Computed values

1. Ta3W (Cmmm): PET-MAD-S 1.6 (machine-learned potential) V/N 17.5 Å^3/atom